Simulation summary

When V_{La}-V_{O} in rhombohedral lanthanum aluminate (lowest-energy structure taken separately for each charge) is calculated with HSE06 (remark: rough, as the host's stress is far from linear; the supercell may bias an open shell's anisotropy; depends on the cell's size; it may have changed its form; a charge isn't stable at this strain; not checked against measurements), the CTL (+1/0) from the valence band edge at +1% strain, [100] uniaxial loading, most favourable orientation is 0.544 eV.